Calculated properties

[LAK on r2SCAN geometries] amorphous indium gallium zinc oxide with an atomic ratio of In:Ga:Zn = 3:1:2, O atom (bonded to 3 In and 1 Zn at 1.91 to 2.24 Å), pristine, quenched model 4 (remark: such values missed their lab check; a learned potential made the glass): NQCC C_Q for ¹⁷O = 2.29 MHz
[r2SCAN] amorphous indium gallium zinc oxide with an atomic ratio of In:Ga:Zn = 2:1:1, O atom (bonded to 2 In and 2 Ga; 3.18 Å from the defect) at interstitial H (charge +1; as a hydroxyl; nearest metals In at 2.6 Å, In at 2.8 Å, Ga at 2.8 Å, In at 2.9 Å and Ga at 3.1 Å) (remark: such values missed their lab check; a learned potential made the glass): NQCC C_Q for ¹⁷O = 2.28 MHz, quadrupolar asymmetry = 0.47
[r2SCAN with semicore states] amorphous In-Ga oxide (In:Ga = 3:1), O atom (bonded to 2 In and 1 Ga at 1.82 to 2.19 Å), defect-free, quenched sample 3 (remark: such values missed their lab check; a learned potential made the glass): NQCC C_Q for ¹⁷O = 5.01 MHz
[r2SCAN] amorphous In-Ga-Zn oxide (In:Ga:Zn = 4:2:3), O atom (bonded to 2 In and 1 Ga at 1.83 to 2.14 Å), defect-free, quenched sample 5 (remark: such values missed their lab check; a learned potential made the glass): NQCC C_Q for ¹⁷O = 3.78 MHz, quadrupolar asymmetry = 0.29
[LAK on r2SCAN geometries] amorphous indium gallium zinc oxide with an atomic ratio of In:Ga:Zn = 2:1:3, O atom (bonded to 2 In and 1 Zn at 1.94 to 2.13 Å), pristine, quenched model 1 (remark: such values missed their lab check; a learned potential made the glass): NQCC C_Q for ¹⁷O = 4.39 MHz
[r2SCAN] amorphous In-Ga-Zn oxide (In:Ga:Zn = 1:3:2), O atom (bonded to 2 In and 1 Ga at 1.85 to 2.09 Å), defect-free, quenched sample 4 (remark: such values missed their lab check; a learned potential made the glass): NQCC C_Q for ¹⁷O = 4.44 MHz, quadrupolar asymmetry = 0.23
[HSE06 on r2SCAN geometries] amorphous indium gallium zinc oxide with an atomic ratio of In:Ga:Zn = 1:2:1, O atom (neighbours Zn at 1.93 Å (which has 4 O), Ga at 1.96 Å (4 O), In at 2.14 Å (5 O), In at 2.58 Å (6 O); 2.04 Å from the defect) at an O vacancy holding one H (charge -1; as H on metal; the missing O was bonded to 1 In, 2 Ga and 1 Zn; nearest metals Ga at 1.8 Å, In at 2.0 Å, In at 2.2 Å, Zn at 2.5 Å and In at 3.2 Å) (remark: such values missed their lab check; a learned potential made the glass; the structure isn't a minimum in HSE06; metals trap two of the electrons, and in HSE06 such forms are almost never as stable as charge +1): NQCC C_Q for ¹⁷O = 3.74 MHz, quadrupolar asymmetry = 0.60
[HSE06 on r2SCAN geometries] amorphous In-Ga-Zn oxide (In:Ga:Zn = 2:2:1), O atom (bonded to 2 In, 1 Ga and 1 Zn at 1.91 to 2.54 Å), defect-free, quenched sample 3 (remark: such values missed their lab check; a learned potential made the glass): NQCC C_Q for ¹⁷O = 3.96 MHz
[r2SCAN] amorphous In-Zn mixed oxide with a molar In-to-Zn ratio of 2:1, O atom (bonded to 2 In and 2 Zn; 3.41 Å from the defect) at an O vacancy (charge +2; the missing O was bonded to 1 In and 3 Zn; nearest metals Zn at 2.0 Å, Zn at 2.0 Å, Zn at 2.3 Å, In at 2.7 Å and In at 3.3 Å) (remark: such values missed their lab check; a learned potential made the glass): NQCC C_Q for ¹⁷O = -0.85 MHz, quadrupolar asymmetry = 0.24
[LAK on r2SCAN geometries] amorphous indium gallium zinc oxide with an atomic ratio of In:Ga:Zn = 3:2:1, O atom (bonded to 1 In and 2 Ga; to 2 In and 2 Ga without the defect; 3.62 Å from the defect) at interstitial H (charge +1; as a hydroxyl; nearest metals In at 2.5 Å, In at 2.7 Å, In at 2.7 Å, In at 2.9 Å and Ga at 2.9 Å) (remark: such values missed their lab check; a learned potential made the glass): NQCC C_Q for ¹⁷O = 3.69 MHz
[LAK on r2SCAN geometries] low-density a-InGaZnO4 model with ρ = 5.24 g·cm⁻³, O atom (bonded to 1 In, 2 Ga and 1 Zn; 3.46 Å from the defect) at interstitial H (charge -1; as H on metal; nearest metals Ga at 1.6 Å, Zn at 1.7 Å, In at 3.3 Å, Ga at 3.4 Å and In at 3.4 Å) (remark: such values missed their lab check; a learned potential made the glass; usually not the lowest form at this charge): NQCC C_Q for ¹⁷O = -2.66 MHz
[LAK on r2SCAN geometries] amorphous indium gallium zinc oxide with an atomic ratio of In:Ga:Zn = 3:1:1, O atom (bonded to 1 In, 1 Ga and 1 Zn; 2.51 Å from the defect) at interstitial H (charge -1; as H on metal; nearest metals In at 1.8 Å, Ga at 1.9 Å, In at 2.8 Å, In at 3.0 Å and In at 3.2 Å) (remark: such values missed their lab check; a learned potential made the glass; usually not the lowest form at this charge): NQCC C_Q for ¹⁷O = 4.37 MHz
[r2SCAN] amorphous In-Ga-Zn oxide (In:Ga:Zn = 5:1:6), O atom (bonded to 3 In; 2.50 Å from the defect) at an O vacancy (charge 0; the missing O was bonded to 2 In, 1 Ga and 1 Zn; nearest metals Ga at 1.6 Å, In at 1.8 Å, Zn at 2.3 Å, In at 2.7 Å and In at 3.5 Å) (remark: such values missed their lab check; a learned potential made the glass): NQCC C_Q for ¹⁷O = 4.48 MHz, quadrupolar asymmetry = 0.42
[LAK on r2SCAN geometries] amorphous indium gallium zinc oxide with an atomic ratio of In:Ga:Zn = 2:1:2, O atom (bonded to 2 In and 1 Zn; 3.93 Å from the defect) at interstitial H (charge -1; as a hydroxyl; nearest metals Zn at 2.4 Å, In at 2.5 Å, Zn at 2.7 Å, Zn at 2.7 Å and In at 2.9 Å) (remark: such values missed their lab check; a learned potential made the glass; metals trap two of the electrons, and in HSE06 such forms are almost never as stable as charge +1; includes a lasting rearrangement of the glass): NQCC C_Q for ¹⁷O = 5.86 MHz
[HSE06 on r2SCAN geometries] amorphous Ga2O3, O atom (bonded to 4 Ga; to 3 Ga without the defect; 3.53 Å from the defect) at an O vacancy (charge +2; the missing O was bonded to 3 Ga; nearest metals Ga at 2.6 Å, Ga at 2.8 Å, Ga at 2.8 Å, Ga at 3.0 Å and Ga at 3.2 Å) (remark: such values missed their lab check; a learned potential made the glass): NQCC C_Q for ¹⁷O = -4.04 MHz
[LAK on r2SCAN geometries] amorphous indium gallium zinc oxide with an atomic ratio of In:Ga:Zn = 2:3:1, O atom (bonded to 3 In; 3.72 Å from the defect) at interstitial H (charge -1; as a hydroxyl; nearest metals Zn at 2.4 Å, In at 2.5 Å, In at 2.5 Å, In at 2.6 Å and In at 2.9 Å) (remark: such values missed their lab check; a learned potential made the glass; metals trap two of the electrons, and in HSE06 such forms are almost never as stable as charge +1; includes a lasting rearrangement of the glass): NQCC C_Q for ¹⁷O = 5.91 MHz